When RuAl₂ (I4/mmm) is calculated with GGA-PBEsol, the lowest zone-center optical phonon frequency (negative if imaginary) is 252.6 cm⁻¹.
When HfTi4N5 (R-3m) is calculated with BLYP, the density of states within about 0.2 eV of the Fermi energy is 0.423 states/eV per atom.
We ran mBJ on Al₂InGa₃Sb₆ (P31m) and found that its calculated band gap is 0.62 eV.
When AsTaF8 (Cmmm) (at 0.5 GPa) is calculated with PBE+D3(BJ), the longest Ta–X distance (X = first-shell neighbor) is 1.955 Å and the ΔV/V0 is -3.372 %.
We ran PET-MAD-S 1.6 (machine-learned potential) on In₂Ga₂As₃Sb (Pm) and found that its K0 is 54 GPa.
We ran SCAN on Ga₂BAl₃N₆ (P31m) (+2% biaxial strain in (0001), no Poisson relaxation) and found that its calculated smallest direct gap is 3.408 eV.
We ran GGA-PBEsol on HfTaSi (Pnma) and found that its cell volume per atom is 17.2 Å³ per atom.
We ran PBE+D3(BJ) on Cs2NaAuCl6 (I4/mmm) (-1.2% biaxial strain in the (110) plane) and found that its cell volume per atom is 30.1 Å³ per atom.
We ran GGA-PBEsol on ε-zirconium(II) hydride and found that its ρ0 × λ (∥ c) is 18.52 10⁻¹⁶ Ω m².
We ran MACE-MPA-0 (machine-learned potential) on Sn₄CGe₃ (Amm2) and found that its cell volume per atom is 25.8 Å³ per atom.
When CrFe₃ (R3̄m) is calculated with PET-OMat-S (machine-learned potential) (remark: not the ground state), the Hill shear modulus is 66.22 GPa, the Young's modulus (Voigt–Reuss–Hill average) is 162.5 GPa, the c11 is 230.2 GPa, the c12 is 65.41 GPa, the c13 is 4.43 GPa and the c33 is 283.4 GPa.
When Sc₂GaAlN₄ (Cm) (-4.5% biaxial strain in (001), no Poisson relaxation) is calculated with CHGNet 0.3.0 (machine-learned potential), the ΔE vs. the undeformed cell is 58.28 meV/atom and the mean biaxial stress (tension positive) is -23.07 GPa.
When GeSSe (P3m1) is calculated with DFT-LDA (remark: doubtful: it includes the strain energy of another functional's geometry), the enthalpy of formation is -0.22 eV/atom.
We ran GGA-PBE on Sn3Pb3Si2 (P3m1) (+1% uniaxial strain along [1-100]) and found that its mean ε_trans is -0.240 %.
We ran MACE-MPA-0 (machine-learned potential) on Sc₂O₂Te (I4/mmm) and found that its Hill shear modulus is 38.24 GPa, its Young's modulus (Voigt–Reuss–Hill average) is 99.48 GPa, its c11 is 193.7 GPa, its c12 is 79.89 GPa, its c13 is 37.37 GPa and its c33 is 104.3 GPa.
When a two-dimensional (2D) nanosheet of ordered Sn₀.₅Ge₀.₅Se is calculated with GGA-PBE (remark: doubtful: the k-points may have missed a band edge, or a crossing of bands), the IP is 4.38 eV.